Computed values

Compound & System & Functional & Remark & Core-level C 1s binding-energy shift (relative to C bonded to H, 2 C and Hf in gaseous HfCp(NMe2)3) [eV] \\
\hline
α-cristobalite SiO2(101) with 4.9 single silanols per nm² & C atom (in C10H18HfNO; bonded to H, 2 C and Hf; one of 5 alike) of the adsorbed product of the step O-Hf(C5H5)(NMe2)2* + iPrOH → O-Hf(C5H5)(NMe2)(OiPr)* + HNMe2 (earlier: HfCp(NMe2)3 binds at O-H and loses NMe2 as HNMe2), coverage 0.61 per nm² & HSE06 ΔSCF on r²SCAN+rVV10 geometries & not checked against measurements; the product may have lower forms & 0.32 \\